First-principles data

Q: What does r2SCAN give for Al3 Ba4 Ge1 (space group Pmm2)?
A: The formation energy is -0.35 eV/atom.

Task: estimate the r2SCAN+U result for Br4 Cs2 I2 U1 (space group I4/mmm).
Answer: formation energy -1.77 eV/atom

Q: What does r2SCAN give for Ga3 Ru1 Sc2 (space group R-3m)?
A: The formation energy is -0.66 eV/atom.

Task: estimate the r2SCAN result for Sc1 Zn2 Zr1 (space group P4/mmm).
Answer: formation energy -0.36 eV/atom